DFT results

At the r2SCAN+rVV10 level, the (10-10) face of Al2O6PbZr (P-3m1) (film thickness 9.0 Å) shows a surface energy γ of 0.36 J/m^2.
At the HSE06 hybrid DFT level, the (001) face of CuNi2Ti (Pmmn) (film thickness 13.1 Å) (remark: doubtful: it includes the strain energy of another functional's geometry) shows a surface energy γ of 2.17 J/m^2.
At the r2SCAN meta-GGA level, CoSiV (R-3m) shows a formation energy per atom of -0.16 eV/atom.
According to DFT (PBEsol), a Mn-for-Y substitution in rhombohedral O6 Sc1 Y3 (R-3, no. 148) (dopant: Mn, 16.7%) has a total spin magnetic moment of the cell of 4 μB and a maximum spin magnetic moment on a single atom of 3.312 μB.
According to DFT (PBEsol), BPt2Yb (P6222) has a formation energy per atom of -0.87 eV/atom.
At the MACE-MPA-0 (machine-learned potential) level, ordered Sc4Se0.5S2.5 (Immm) shows a bulk modulus B0 of 79 GPa.
At the MVS level, an isolated sheet of MoSSe (Pnnm) (2-layer slab) shows an IP of 5.65 eV.
According to HSE06 hybrid DFT, Nb3W4Mo (P4mm) has a density of electronic states g(E) within roughly 0.2 eV on either side of the Fermi level of 0.453 states/eV per atom.
According to AM05, In_{Mg} in AsMg2Ni3 (P63/mmc) (site fraction 1/12) (remark: doubtful: it includes the strain energy of another functional's geometry) has an energy of substitution of 0.36 eV.
According to r2SCAN meta-GGA, neutral O_{i} in CrRu2Zn (P4/mmm) (supercell size: 32 atoms) has a density of electronic states g(E) within roughly 0.4 eV on either side of the Fermi level of 0.731 states/eV per atom.
At the r2SCAN-L level, Au2IrLa4Rh3 (Cm) shows a formation energy per atom of -0.78 eV/atom.
According to HSE06 hybrid DFT, Cd_{Zn} (8-fold site) in GePd4SnZn2 (P4/mmm) (site fraction 1/8) has a density of electronic states g(E) within roughly 0.4 eV on either side of the Fermi level of 0.315 states/eV per atom.